Crystal	Symmetry	System	Method	Result
downeyite (SeO2)	-	[100] axis strained uniaxially by -3.6%	HSE06+D3(BJ)	calculated direct gap Eg,dir 5.174 eV; median optical excitation energy 8.551 eV
trigonal SrTiV2O8	P-3m1	relaxed from P-3	DFT-HSE06	calculated direct gap Eg,dir 3.809 eV; energy relative to the P-3m1 phase 0.00 meV/atom
cubic ordered Hf0.75Ti0.25O2	Pm-3m	-	HSE06+D3(BJ)	calculated direct gap Eg,dir 3.106 eV
Sc2GeO4	Fd-3m	at 12 GPa	DD-PBE0	calculated direct gap Eg,dir 3.430 eV
trigonal ordered MoS0.5Se1.5	P3m1	-	rev-vdW-DF2	calculated direct gap Eg,dir 1.154 eV
trigonal Cs3RbNa2BiAs	P3m1	-	sX-LDA	calculated direct gap Eg,dir 0.204 eV
InSiGe2C3N	Pm	-	DFT-HSE06	calculated direct gap Eg,dir 3.615 eV; directionally averaged hole effective mass (harmonic mean) 0.500 m_e
orthorhombic Rb2Ag2ZrSe4	C222	under 4 GPa pressure	DFT-PBEsol	calculated direct gap Eg,dir 1.760 eV